DFT results

Crystal & Symmetry & Theory & Remark & Magnetization M [μ_B/atom] \\
\hline
K2PuCl6 & C2/m & r2SCAN+rVV10 & the magnetic order is undecided & 0.4 \\
thallium bismuth sulfide TlBiS$_2$ & P$\bar{6}$m2, #187 & optB86b-vdW & - & 0.0 \\
BiAlO3 & P4mm & PBEsol & - & 0.0 \\
La$_2$CF & P$\bar{3}$m1, #164 & PBEsol & - & 0.0 \\
Mg$_2$Hg$_3$(AsO$_4$)$_2$ & P$\bar{1}$, #2 & r2SCAN+rVV10 & - & 0.0 \\
thallium iodide TlI$_5$ & P$\bar{1}$, #2 & r2SCAN+rVV10 & - & 0.0 \\
Hf4CN3 & Pm-3m & r2SCAN & - & 0.0 \\
Rb2LuInF6 & R-3 & r2SCAN+rVV10 & - & 0.0 \\
calcium lutetium nickel arsenide CaLuNi$_2$As$_2$ & P6$_3$/mmc, #194 & r2SCAN & - & 0.0 \\
potassium silver oxide K$_3$AgO$_2$ & Ibam, #72 & r2SCAN & - & 0.0 \\
BaZnI4 & I41/a & r2SCAN+rVV10 & - & 0.0 \\
intermetallic ThCuBi & P6$_3$/mmc, #194 & r2SCAN+rVV10 & - & 0.0 \\
Ge$_2$ICl$_7$ & R3, #146 & rev-vdW-DF2 & - & 0.0 \\
Zr2HCl6 & Amm2 & optB86b-vdW & - & 0.0 \\
lithium magnesium aluminum boride LiMg$_2$Al$_2$B$_{10}$ & P6/mmm, #191 & r2SCAN & - & 0.0 \\
Hf3Se2S7 & P-1 & HSE06+D3 & - & 0.0 \\
scandium telluride ScTe$_2$ & P$\bar{3}$m1, #164 & r2SCAN+rVV10 & - & 0.0 \\
cesium platinum hydride Cs$_3$PtH$_3$ & P4/mmm, #123 & r2SCAN+rVV10 & - & 0.0 \\
LiC$_2$O$_2$ & I4/m, #87 & r2SCAN & - & 0.0 \\
BeSiP2 & I-42d & r2SCAN & - & 0.0 \\
barium zinc titanium oxide BaZnTiO$_4$ & P1, #1 & r2SCAN & - & 0.0 \\
rubidium tantalum copper phosphide Rb$_5$TaCu$_2$P$_4$ & P2$_1$/c, #14 & r2SCAN & - & 0.0 \\
zirconium germanide ZrGe & Fm$\bar{3}$m, #225 & PBEsol & - & 0.0 \\
intermetallic Rb$_2$Au$_3$Bi & R3m, #160 & PBE & - & 0.0 \\